Computed values

[HSE06] stannite-type copper zinc germanium sulfide, +3% strain applied along the [001] axis: mean transverse strain = -1.206 %
[r2SCAN] yttrium ruthenium tin germanide (Y3RuSn3Ge2) (P-62m), -1.5% strain applied along the [1-100] axis: mean transverse strain = 1.492 %
[r2SCAN] hafnon (hafnium silicate), +1.5% strain applied along the [110] axis: mean transverse strain = -0.535 %
[r2SCAN] intermetallic V4Cr (R-3m), -3% strain applied along the [0001] axis: mean transverse strain = 1.297 %
[r2SCAN] titanium tungsten aluminum carbide (Ti3W3Al2C4) (P3m1), +1.6% strain applied along the [0001] axis: mean transverse strain = -0.380 %
[r2SCAN] SrScAg2Ga2 (P-3m1), +1.5% uniaxial strain along [0001]: mean transverse strain = -0.162 %
[r2SCAN] intermetallic NiAgGa4 (P4/mmm), -1% strain applied along the [001] axis: mean transverse strain = 0.423 %
[r2SCAN] intermetallic Y3NiZn2Al3 (P-62m), -1% strain applied along the [0001] axis: mean transverse strain = 0.476 %
[HSE06+D3] NbSeSH (R3m), -3% uniaxial strain along [11-20]: mean transverse strain = 0.575 %
[r2SCAN] nickelphosphide (trinickel phosphide), +2.4% strain applied along the [001] axis: mean transverse strain = -0.880 %
[r2SCAN] γ''-NbNi3 (I4/mmm), -2% uniaxial strain along [001]: mean transverse strain = 0.721 %
[HSE06+D3] S1 Se9 Sn3 Zr2 (P3m1), +1.5% strain applied along the [11-20] axis: mean transverse strain = -0.342 %
[r2SCAN] C1 N1 Ti1 Zr1 (R3m), -1.6% strain applied along the [1-100] axis: mean transverse strain = 0.352 %
[PBEsol] plutonium iridium silicide (PuIr2Si2) (P4/nmm), +0.75% strain applied along the [110] axis (remark: not the ground state): mean transverse strain = -0.245 %
[r2SCAN] beryllium cadmium mercury sulfide (Be3CdHg3S7) (R3m), -0.5% strain applied along the [0001] axis: mean transverse strain = 0.192 %
[PBEsol] PbNiBiF (P4/nmm), +0.75% uniaxial strain along [001]: mean transverse strain = -0.351 %
[rev-vdW-DF2] S3 Se5 Ti3 V1 (P3m1), +3% strain applied along the [1-100] axis: mean transverse strain = -0.749 %
[r2SCAN] cobalt platinum palladium silicide (CoPtPd2Si5) (P3m1), +3% strain applied along the [0001] axis: mean transverse strain = -1.093 %
[r2SCAN] intermetallic TiPt8 (I4/mmm), -2% strain applied along the [110] axis: mean transverse strain = 0.802 %
[HSE06+D3] Ge1 S4 Se6 Sn4 (P3m1), +1.2% strain applied along the [0001] axis: mean transverse strain = -0.036 %
[HSE06] C1 Cu1 N1 S1 (P6_3mc), -3% strain applied along the [11-20] axis: mean transverse strain = 0.901 %
[r²SCAN+D3(BJ)] bismuth germanate (Bi4Ge3O12) (I4/mmm), +1.5% strain applied along the [110] axis: mean transverse strain = -0.528 %
[HSE06] Cl1 Cs1 Ge1 O6 (P312), -0.8% strain applied along the [11-20] axis: mean transverse strain = 0.222 %
[r2SCAN] Ge3Si2C (P3m1), +1.5% uniaxial strain along [0001]: mean transverse strain = -0.237 %
[PBEsol] iron cobalt aluminum silicide (Fe2Co2Al3Si) (P4/mmm), -1% strain applied along the [001] axis: mean transverse strain = 0.292 %
[HSE06] magnesium lead phosphide (MgPbP2) (I-42d), +2.4% strain applied along the [001] axis: mean transverse strain = -0.867 %
[r²SCAN+D3(BJ)] magnesium indium sulfide (MgIn2S4) (P6_3mc), +1% strain applied along the [1-100] axis: mean transverse strain = -0.403 %
[r²SCAN+D3(BJ)] 2H-niobium diselenide, -1% strain applied along the [11-20] axis: mean transverse strain = 0.231 %
[HSE06] MgCd4S3Te2 (R3m), +1.5% uniaxial strain along [0001]: mean transverse strain = -0.440 %
[r2SCAN] Pb2CGe (R3m), +1.5% uniaxial strain along [0001]: mean transverse strain = -0.389 %
[HSE06] ilmenite-type ZnSiO3 (R-3), +3.6% uniaxial strain along [0001]: mean transverse strain = -0.421 %
[PBEsol] intermetallic MnFe2Pt2Ni5 (P4mm), -2.4% strain applied along the [001] axis: mean transverse strain = 1.069 %